First-principles data

r2SCAN meta-GGA gives iron monosilicide (space group Pm$\bar{3}$m) a magnetic moment of 0.0 μ_B/atom. In the lab, FeSi (phase not stated) shows a saturation moment per atom of 0.1 μB (5 K, disordered alloy, per Fe atom, magnetisation measurements).
DFT (PBEsol) predicts that Fe$_{3}$RuAl$_{8}$ (space group P4$_{2}$/mnm) has a magnetic moment of 0.0 μ_B/atom.
r2SCAN meta-GGA predicts that Mg$_{3}$Ga$_{2}$O$_{4}$ (space group C2/m) has a magnetic moment of 0.0 μ_B/atom.
r2SCAN meta-GGA predicts that ScPd$_{2}$Al (space group P6$_{3}$/mmc) has a magnetic moment of 0.0 μ_B/atom.
r2SCAN meta-GGA predicts that K$_{9}$Sr$_{2}$Si$_{3}$O$_{12}$(NO$_{3}$) (space group R3) has a magnetic moment of 0.0 μ_B/atom.
r2SCAN+U gives Ni2AlO4 (space group Fd-3m) a magnetic moment of 0.4 μ_B/atom.
r2SCAN+U+rVV10 predicts that LiCrSi$_{2}$O$_{6}$ (space group C2/c) has a magnetic moment of 0.0 μ_B/atom.
r2SCAN meta-GGA gives CaBi$_{2}$ZrS$_{6}$ (space group C2/m) a magnetic moment of 0.0 μ_B/atom.
r2SCAN meta-GGA predicts that HfNiGe (space group Pnma) has a magnetic moment of 0.0 μ_B/atom.
HSE06 hybrid DFT gives CsLiMnS$_{2}$ (space group I$\bar{4}$m2) a magnetic moment of 0.0 μ_B/atom.
r2SCAN+rVV10 predicts that MnPo$_{2}$ (space group Pa$\bar{3}$) has a magnetic moment of 0.0 μ_B/atom.
rev-vdW-DF2 gives nitrogen dioxide (space group Pnma) a magnetic moment of 0.0 μ_B/atom.
r2SCAN meta-GGA predicts that CsSr$_{4}$YAs$_{4}$ (space group P2/m) has a magnetic moment of 0.0 μ_B/atom.
r2SCAN meta-GGA predicts that KAuO2 (space group Pmna) has a magnetic moment of 0.0 μ_B/atom.
r2SCAN+rVV10 gives FeScAlCrTe$_{6}$ (space group Cm) a magnetic moment of 0.3 μ_B/atom.
r2SCAN+rVV10 gives Co$_{2}$B$_{2}$O$_{3}$Se$_{3}$ (space group P1) (remark: the magnetic order is undecided) a magnetic moment of 0.0 μ_B/atom.
r2SCAN+U gives KFe$_{5}$Ti$_{5}$F$_{36}$ (space group P2/m) (remark: the magnetic order is undecided) a magnetic moment of 0.1 μ_B/atom.
r2SCAN meta-GGA predicts that LiCoGe (space group P4/nmm) has a magnetic moment of 0.0 μ_B/atom.
r2SCAN+U predicts that Fe$_{2}$O(AsO$_{4}$) (space group P2/c) has a magnetic moment of 0.0 μ_B/atom.
r2SCAN+rVV10 gives IrSF (space group Pmmn) a magnetic moment of 0.0 μ_B/atom.
r2SCAN+rVV10 predicts that V$_{3}$Se$_{5}$ (space group P$\bar{1}$) has a magnetic moment of 0.6 μ_B/atom.
r2SCAN meta-GGA gives ordered Sc$_{0.75}$Al$_{0.25}$N (space group I$\bar{4}$3m) a magnetic moment of 0.0 μ_B/atom.
r2SCAN meta-GGA predicts that Rb2W2O3(O2)4·3H2O (space group P-1) has a magnetic moment of 0.0 μ_B/atom.
r2SCAN meta-GGA gives LaV$_{2}$Cu$_{2}$ (space group R$\bar{3}$m) (remark: the magnetic order is undecided) a magnetic moment of 0.1 μ_B/atom.
r2SCAN+U gives SrNiHf2O6 (space group P21/m) a magnetic moment of 0.0 μ_B/atom.
r2SCAN meta-GGA gives SrBeSi$_{5}$ (space group P2$_{1}$/c) a magnetic moment of 0.0 μ_B/atom.
r2SCAN+rVV10 predicts that VSb$_{3}$S$_{6}$ (space group P2$_{1}$/m) has a magnetic moment of 0.0 μ_B/atom.
r2SCAN meta-GGA predicts that MgMoCo (space group F$\bar{4}$3m) has a magnetic moment of 0.0 μ_B/atom.
r2SCAN+rVV10 gives LaYMn$_{2}$As$_{2}$Te$_{2}$ (space group Pmm2) a magnetic moment of 0.0 μ_B/atom.
r2SCAN meta-GGA predicts that YCo$_{3}$Ag$_{3}$ (space group I4/mmm) (remark: the magnetic order is undecided) has a magnetic moment of 0.7 μ_B/atom.
HSE06+D3 gives Ti$_{3}$Sb$_{2}$S$_{8}$ (space group R$\bar{3}$m) (remark: the magnetic order is undecided) a magnetic moment of 0.2 μ_B/atom.
r2SCAN+rVV10 predicts that BiNbO$_{3}$ (space group Pmma) has a magnetic moment of 0.0 μ_B/atom.